Simulation summary

Within r2SCAN+rVV10, the etch step (*Si)2SiBr2 + Br(g) → (*Si)SiBr3 + *Si• (Br• breaking the Si-Si back bond; once the site has reacted with 1 Br2) on silicon (100)-(2×1) with a single bromine on each dimer atom (1.18 nm² surface cell) (remark: includes the strain of a crowded layer; one ligand starts as a bridge to another atom; other bonds change too; without the halogen atom's spin-orbit coupling) is found to have a change in zero-point energy from the separated reactants to the product of 0.00 eV.